Formula & Case & Functional & Remark & Result \\
\hline
Si/Ti-terminated Ti$_{5}$Si$_{3}$(0001) with adsorbed SiHCl$_{3}$ & - & r2SCAN+rVV10//rev-vdW-DF2 & the same calculation in rev-vdW-DF2 missed its lab check on binding energies; run without spin, with rev-vdW-DF2's change with spin added; the program warned about an electronic state & ΔG$_{ads}$ (harmonic approximation, 200 °C, 10 Pa) -1.40 eV; ΔG$_{ads}$ (harmonic approximation, 300 °C, 10 Pa) -1.14 eV; ΔG$_{ads}$ (harmonic approximation, 400 °C, 10 Pa) -0.89 eV \\
an isolated pair of neutral Ta and Ir atoms & lowest electronic state found, relative to the separate atoms & scalar-relativistic LDA & not checked against measurements; lacks spin-orbit coupling, which matters here & V(r = 1.8 Å) -5.584 eV; V(r = 2 Å) -8.193 eV \\
the gas-phase reaction GeEt2 → GeHEt + C2H4 & - & transition-state theory on PBE0-D3(BJ) & not checked against measurements; the saddle lies below the separated products & base-10 logarithm of the high-pressure limiting rate constant (in s⁻¹) at 200 °C 3.5; base-10 logarithm of the high-pressure limiting rate constant (in s⁻¹) at 300 °C 6.0; base-10 logarithm of the high-pressure limiting rate constant (in s⁻¹) at 400 °C 7.7 \\
perovskite-type SrTiO$_{3}$ & (001) film clamped to the lattice of BaSnO3, space group Ima2 & DD-PBE0 on r2SCAN+rVV10 geometries & not checked against measurements & theoretical band gap 4.59 eV \\